Simulation summary

Pd5B2/Ge(001) was studied in DFT-r2SCAN, where its interface energy equals 0.36 J m⁻². Measurements on Pt on GaN find a Schottky barrier for electrons of 1.03 eV (n-type) and a Schottky barrier for holes of 1.4 eV (chemically cleaned, air-exposed surface, SXPS). Within r²SCAN with HSE06 band edges, Pt/GaN(000-1) (remark: this method failed its lab check) is found to have an n-type SBH of 0.88 eV and a p-type SBH of 2.28 eV. Within DFT-r2SCAN, La5Si3/Si(001), with P segregated at the interface is found to have an interface energy of -0.26 J m⁻². Within r²SCAN+rVV10, HfTe2(0001) [P-3m1] on Hf2Ge(112) [I4/mcm] is found to have a W_sep of 1.17 J m⁻², a minimum interfacial distance of 2.85 Å and a work function of HfTe2 minus that of Hf2Ge of 1.25 eV. W2C(111) [Pbcn] on HfSiS(001) [P4/nmm] was studied in r²SCAN+rVV10, where its W_sep equals 2.09 J m⁻², its minimum interfacial distance equals 2.40 Å and its work function of W2C minus that of HfSiS equals -0.31 eV. crystalline VAlN2 on amorphous ZrO2 with 7 O/nm² between them was studied in DFT-r2SCAN (remark: a learned potential made the glass; this method failed its lab check), where its eWF equals 4.866 eV. Within r²SCAN+rVV10 with HSE06 band edges, a film of InGaAs2(100) [P-4m2] [zincblende (110)] on InGaP2(100) [P-4m2] [zincblende (110)] (remark: not checked against measurements) is found to have a valence band offset ΔEv (positive if lower in InGaP2) of 0.56 eV and a conduction band offset ΔEc (positive if lower in InGaP2) of -0.67 eV. Within DFT-r2SCAN, the Pd3Mo/a-ZrO2 interface (remark: a learned potential made the glass) is found to have an electrode work function (WF) after interface cleavage of 4.629 eV and an unrelaxed interfacial separation energy per unit area of 1.313 J m⁻². Within r²SCAN+rVV10 with HSE06 band edges, a film of MgF2(110) [P42/mnm] on CdZnTe2(100) [P-4m2] [zincblende (110)] is found to have a valence band offset ΔEv (positive if lower in CdZnTe2) of -5.91 eV and a conduction band offset ΔEc (positive if lower in CdZnTe2) of 2.19 eV. Within DFT-r2SCAN, the IrPt/a-Al2O3 interface (remark: a learned potential made the glass; this method failed a lab check: effective work function on HfO₂) is found to have an eWF of 5.262 eV. Nb2C(100) [Pnma] on BiTaO4(100) [Pnna] was studied in r²SCAN+rVV10 (remark: this method failed a lab check: work of separation), where its W_sep equals 3.08 J m⁻². Within r²SCAN+rVV10, Co(0001) deposited on A-type sesquioxide-structured La2O3(0001) (remark: this method failed a lab check: a work of adhesion's change between two substrates) is found to have a W_sep of 1.23 J m⁻², a metal–substrate work of adhesion Wa (not exceeding 2σ_metal) of 1.23 J m⁻² and a Young's contact angle of 121 deg.